Ag₂In₄AsPTe₄ (space group C222) by DFT-r2SCAN => volumetric mass density 5.665 g/cm³, mean nearest-neighbour (NN) spacing 2.691 Å, unit-cell parameter a 6.248 Å, unit-cell edge length b 19.39 Å, cell length c 6.248 Å, average distance from As to its 4 nearest neighbors 2.671 Å
AlBiS₂ (space group P1̄) by DFT-r2SCAN => DOS near EF (about ±0.4 eV) 0.108 states/eV per atom
CuAgN₂C₂O₂ (space group P1̄) by M11 => calculated band gap 8.45 eV
IrN2 (space group P21/c), (001) surface, 6.9 Å film by DFT-HSE06 => calculated band gap 0.00 eV